Compound; Space group; System; Theory; Remark; Result
MoMn7As2; #99; -; r²SCAN; -; volume 14 Å³ per atom
La3MnW5ReO24; #1; -; r²SCAN; the magnetic order is undecided; magnetic moment 0.1 μB per atom
PbY2F8; C2/m; (110) surface; r2SCAN+rVV10; edges about 1.0 eV deeper on a face of like energy; "semilocal ionisation energy 7.99 eV; semilocal electron affinity 1.66 eV"
CaAl4SiN6; #4; (001) face; r²SCAN; -; surface energy 1.6 J/m²
Sr2Si5N8; #62; -; an estimate of Ce³⁺'s light (r2SCAN+U ΔSCF and a learned potential's force constants); -; "estimated Stokes shift of Ce³⁺ 0.37 eV; estimated width of each of Ce³⁺'s two emission bands at 300 K 248 meV"
Co5Au2Al6; R-3m; -; r²SCAN; -; formation energy -0.4 eV per atom
CaGa15Sb15Te; R3m; (21-31) surface; r2SCAN+rVV10; may be polar; surface energy 0.7 J/m²
La5Ge3C; #193; (21-30) face; r²SCAN; -; surface energy 0.9 J/m²